{"compound": "SiGeO4", "space_group": "P21", "system": "(100) surface, 8.8 Å film", "method": "DFT (PBE)", "mean distance to the nearest neighbour [Å]": 1.651, "distance between the film's outermost nuclei [Å]": 6.899, "shortest distance between two atoms [Å]": 1.593}
{"compound": "Ta₃Hf₂", "space_group": "C2/m", "system": "(100) slab, 20.7 Å film", "method": "DFT (PBEsol)", "remark": "doubtful: it includes the strain energy of another functional's geometry", "surface energy [J/m²]": 2.1}
{"compound": "perovskite potassium magnesium hydride", "system": "neutral H vacancy (VH), 40-atom cell", "method": "DFT (PBE)", "computed widest gap near the Fermi level [eV]": 1.660, "computed gap between filled and empty levels [eV]": 0.396}
{"compound": "SnRbCsI₆", "space_group": "F4̄3m", "method": "DFT (PBEsol)", "energy of formation [eV per atom]": -1.1}
{"compound": "GaInAl₂Te₂Se₂", "space_group": "C2", "method": "r2SCAN meta-GGA", "remark": "doubtful: it includes the strain energy of another functional's geometry", "energy of mixing from In3GaTe2Se2 and Al3GaTe2Se2 in the C2 structure [meV/atom]": -77.61}
{"compound": "fluorite-type nickel disilicide", "system": "(110) slab, 3.8 Å film", "method": "DFT (PBE)", "density of states within about 0.2 eV of the Fermi level [states/eV per atom]": 0.348}
{"compound": "chalcopyrite AgGaSe2", "space_group": "I-42d", "system": "(110) surface, 6.3 Å film", "method": "r2SCAN meta-GGA", "surface energy [J/m²]": 0.4}
{"compound": "defect chalcopyrite zinc gallium telluride", "system": "Cd on the Ga site (CdGa) (site 1 of 2), 1 in 10", "method": "LAK", "remark": "doubtful: it includes the strain energy of another functional's geometry", "substitution energy [eV]": 0.7}
{"compound": "half-Heusler PtTiGe", "method": "PET-OMAD-S (machine-learned potential)", "energy of formation [eV per atom]": -0.9}
{"compound": "SnSi₅C₆", "space_group": "P3m1", "system": "neutral C vacancy (VC) (site 4 of 6), 48-atom cell, from the pure elements", "method": "DFT (PBE)", "remark": "doubtful: it includes the strain energy of another functional's geometry", "defect formation energy [eV]": 3.6}
{"compound": "GeSi₃", "space_group": "R3̄", "method": "LDA (VWN)", "computed band gap [eV]": 0.0}
{"compound": "GaGeTe (gallium germanium telluride)", "space_group": "R3̄m", "system": "isolated sheet, 2 layers", "method": "HSE06 hybrid DFT", "ionization potential [eV]": 5.0}